Simulation summary

Formula  Case  Method  Remark  Migration barrier in the easiest direction minus the bulk's [eV]  Migration barrier in the easiest direction minus the bulk's, plus the segregation energy [eV]
diffusion of the pair of substitutional Si and a vacancy on Ta sites along the Σ7 (21-30) twin boundary in WC-type TaN  -  r2SCAN  not checked against measurements; not relaxed in its magnetic state  -0.01  -1.64
diffusion of the pair of substitutional S and a vacancy on Ru sites along the coincidence interface of RuAl(110) with Ti(0001)  10:18 interface supercell, azimuthal rotation 5.3°, misfit strain of -2.2% and -4.2% taken up by Ti  r2SCAN  this method missed its lab check; an idealized interface; metastable, as the host can rebuild around the defect; a path might leave an antisite behind; the defect's lowest form includes an antisite, and might come apart  1.36  0.30
diffusion of the pair of substitutional S and a vacancy on Ti sites along the (011) twin boundary in C54 TiSi2  a < b < c  PBEsol  not checked against measurements; a path might leave an antisite behind; the defect's lowest form includes an antisite, and might come apart  -0.09  -0.59